Calculated properties

We ran r²SCAN+rVV10 on SrNiN (Cmcm, No. 63) and found that its crystal density is 4.89 g/cm3, its cohesive energy is 4.50 eV per atom and its density of states at the Fermi level is 0.16 per eV per atom.

We ran r²SCAN+U on MnVF6 (Imma, No. 74) and found that its crystal density is 2.55 g/cm3 and its density of states at the Fermi level is 0.294 per eV per atom.